Simulation summary

| Compound | Symmetry | System | Theory | Remark | Result |
|---|---|---|---|---|---|
| c-boron arsenide | - | boron-site phosphorus, charge state +1, 1 unpaired electron, free-carrier scattering neglected | PBEsol (partly with r2SCAN force constants) + T-matrix and Boltzmann transport | the same calculation in r2SCAN missed its lab check on dopants that give free carriers; leaves out scattering by the defect's spin or reorientation; rough, as its electronic state depends on the k-points | threshold defect concentration (lowering the lattice thermal conductivity at 300 K by 10%) 6.1e+17 cm⁻³; threshold defect concentration (lowering the lattice thermal conductivity at 300 K by 50%) 6.6e+18 cm⁻³ |
| amorphous Al2O3 with 7.2 OH per nm² | - | band of the O-H stretch of hydrogen-bonded OH bonded to two Al (one mode per cell), 1.1 nm² cell | PBEsol | one small patch, and a learned potential made the glass | mean length of the stretching bonds 1.004 Å |
| bare Ru(0001) surface | - | bis(cyclopentadienyl)ruthenium adsorbed on a full inhibitor layer of pyridine (bound by pyridine → pyridine*; 2.5 per nm²), less one molecule per cell,, surface cell area 1.57 nm², p = 10 Pa | transition-state theory on optB88-vdW//r2SCAN+rVV10 | not checked against measurements; with estimated vibrations | log10 of the equilibrium fractional coverage by the intact molecule, ignoring reactions (250 °C) -5.5 |
| ScI* on Al/Sc-terminated Al3Sc(111) | - | - | r2SCAN+rVV10//rev-vdW-DF2 | the same calculation in rev-vdW-DF2 missed its lab check | formation energy (against Sc(s), HI(g) and H2(g)) -2.54 eV |
| TiSi2 (titanium disilicide) | Fddd, #70 | Ti monovacancy at the (001) SF, 1/4[110] shift, indexed in the cell with c > a > b | r2SCAN | - | relaxation volume (far from the fault) -3.4 Å³ |
| clean NiAl(110) surface after uptake of 13.0 Br atoms/nm² | - | removal of one surface atom as NiBr2(g), lateral cell area of 0.92 nm² | RPBE//r2SCAN+rVV10 | not checked against measurements; a rebuilt layer, which a real surface needn't reach; an upper bound | removal energy (at the easiest site found, with any ligands taken from the surface) 2.43 eV |
| the reaction BC* → B* + C* on Al-terminated Al3Ti(110) | - | - | rev-vdW-DF2 | this method missed its lab check; the saddle has no imaginary mode on a rigid slab; the surface itself rearranges | activation barrier from the adsorbed reactant 1.96 eV |
| N occupying the oxygen site in amorphous 4:2:3 In-Ga-Zn oxide | - | O position with first-shell In at 2.05, 2.10, 2.11 Å in the undefected host, E_F at the CB minimum, (1/2)N2 and (1/2)O2 as energy references | r2SCAN | a learned potential made the glass; not checked against measurements, and a related check on crystals missed; one site in one model | formation energy (charge +1) 5.41 eV; formation energy (charge -1) 4.52 eV |
| gaseous ZnEt2(NHMe2) | - | - | PBE0-D3(BJ) | - | dipole moment 3.51 D; HOMO energy -5.93 eV; theoretical HOMO-LUMO gap 5.53 eV; zero-point energy 585.8 kJ/mol; standard entropy at 298 K 487 J/(mol K); harmonic wavenumber of the strongest infrared band 3006 cm-1 |
| gaseous NiI2 | - | name: nickel diiodide | r2SCAN-D4//ωB97X-D3(BJ) | not checked against measurements | vertical ionization energy 9.12 eV; adiabatic electron affinity 2.87 eV |
| Ge (germanium) | Fd-3m, #227 | ordered alloy formed by replacing 1 out of every 16 Ge atoms with Mg, charge-neutral Ge15Mg cell with F-43m symmetry, sheared on the (111) plane in the [11-2] direction, remaining stresses relaxed to zero | r2SCAN | - | volume change (at 21% shear strain) -0.9 %; volume change (at 24.5% shear strain) -1.4 %; volume change (at 25.8% shear strain) -1.5 %; volume change (at 28% shear strain) -2.0 %; volume change (at 31.5% shear strain) -2.9 % |
| gaseous GaMe2I | - | - | PBE0-D3(BJ) | - | dipole moment 2.90 D; HOMO energy -7.10 eV; theoretical HOMO-LUMO gap 5.97 eV; zero-point energy 189.7 kJ/mol; standard entropy at 298 K 374 J/(mol K); harmonic wavenumber of the strongest infrared band 784 cm-1 |
| freestanding AlN thin film with (0001) orientation and 6 cation layers derived from the wurtzite structure (P63mc) | - | adsorption of OH⁻ at the positive polar face and H⁺ at the opposite face, each at an areal density of 4 per 33 Å², 2×2 cell | r2SCAN on r2SCAN+rVV10 geometries | not checked against measurements; unsure, as the film's gap is nearly or fully closed in r2SCAN+rVV10; includes the effect of the field from its faces' net charge | excess energy per surface area (mean of both faces, relative to the crystal and free H2O at 0 K) -0.291 J/m²; energy relative to the bulk wurtzite (P63mc) phase and free H2O at 0 K -50.5 meV per cation; energy change from the bare film (per pair of charges put on the faces, taking up H2O, negative if favorable) -4.287 eV |
| Al(Me-amd) adsorbed on Al/Rh-terminated RhAl(110) | - | Me-amd: N,N'-dimethylacetamidinate | optB88-vdW//rev-vdW-DF2 | the same calculation in rev-vdW-DF2 missed its lab check | formation energy (against Al(s), CH4(g), NH3(g) and H2(g)) 1.39 eV |
| a-Si2N2O (NH2: 1.7 nm⁻², OH: 3.4 nm⁻², NH: 3.4 nm⁻²) | - | reaction N-H* + Hf(NMe2)4 → N-Hf(NMe2)3* + HNMe2 (Hf(NMe2)4 = tetrakis(dimethylamido)hafnium), surface cell area 1.18 nm², p = 10 Pa | transition-state theory on optB88-vdW//r2SCAN+rVV10 | r2SCAN+rVV10 missed its lab check on sticking probabilities; crowded by its periodic images; its edge-sharing tetrahedra may be unusually reactive; one patch of a glass that a learned potential made; the adsorbed molecule has a nearly broken bond; the saddle may be that of another motion; the slab has a lower form; with estimated vibrations | log10 of the rate constant of the reaction from the adsorbed state in s⁻¹ (250 °C) 8.0 |
| amorphous gallium zinc oxide with an atomic Ga:Zn ratio of 1:1 | - | O atom (bonded to 2 Ga and 1 Zn; 3.27 Å from the defect) at an O vacancy holding one H (charge +1; as H on metal; the missing O was bonded to 1 Ga and 3 Zn; nearest metals Zn at 1.7 Å, Zn at 1.8 Å, Zn at 2.6 Å, Ga at 3.2 Å and Ga at 3.2 Å) | r2SCAN | not checked against measurements; a learned potential made the glass; includes a lasting rearrangement of the glass; without the cell's charged background, about 0.2 eV higher per unit of positive charge; with the core hole its sign may differ | initial-state O 1s binding-energy shift (relative to its element's mean in the defect-free film) 0.51 eV; initial-state O 1s binding-energy shift (relative to the same atom without the defect) 0.20 eV |